First-principles data

Task: estimate the PW91 result for HfNbC2 [R-3m].
Answer: calculated electronic band gap 0.00 eV

Task: estimate the DFT (LDA) result for marshite (copper iodide) (-1.5% biaxial strain in the (111) plane).
Answer: electron effective mass m* 0.13 m_e
In the lab, unstrained CuI (F-43m) shows an electron mass of 0.3 m_e (from emission band temperature shift, exciton-electron collision emission).

Task: estimate the DFT (LDA) result for cubic lanthanum chromite (remark: not the ground state).
Answer: magnetic moment 0.60 Bohr magnetons per atom

Task: estimate the DFT-PBE result for HgCd2S2Se [P3m1] (at 1 GPa).
Answer: lattice parameter a 4.249 Å, c-axis lattice parameter 20.80 Å, mass density 5.806 g cm⁻³, average distance from each atom to its closest neighbor 2.590 Å, shortest Se–X distance (X in the first shell) 2.638 Å and longest Se bond length in the first coordination shell 2.673 Å

Task: estimate the DFT-PBE result for ordered Mg0.5Cd0.5SnO2 [Pm].
Answer: average volume per atom 17.2 A^3/atom

Q: What does DFT-PBE give for MgZn3O4 [Cm]?
A: The enthalpy of formation is -1.72 eV atom⁻¹.

Task: estimate the DFT-HSE06 result for PtP2 [Pa-3] (on the lattice of PtAs2).
Answer: calculated electronic band gap 0.90 eV

Q: What does PET-OMat-S (machine-learned potential) give for Ti2SiN [R-3m] (+0.75% biaxial strain in the (11-20) plane)?
A: The average volume per atom is 12.7 A^3/atom.

Task: estimate the DFT-PBE result for ZnMgGeO4 [I2_12_12_1] (+1.2% uniaxial strain along [010]).
Answer: longest Mg bond length in the first coordination shell 1.988 Å and mean transverse normal strain -0.468 %

Q: What does DFT-PBE give for SnTi2Ba3O9 [P4/mmm] (at 4 GPa) (remark: doubtful)?
A: The reciprocal of the direction-averaged inverse hole effective mass is 1.190 m_e.

Task: estimate the DFT (LDA) result for AlCuPt2 [P4/mmm].
Answer: lowest ω_opt(Γ) (< 0 if imaginary) 97.70 1/cm

Q: What does DFT-PBE give for a nanosheet of ScSbSeTe2 (+0.5% uniaxial strain along a shortest lattice vector) (remark: doubtful: the k-points may have missed a band edge, or a crossing of bands)?
A: The ionization potential is 5.80 eV.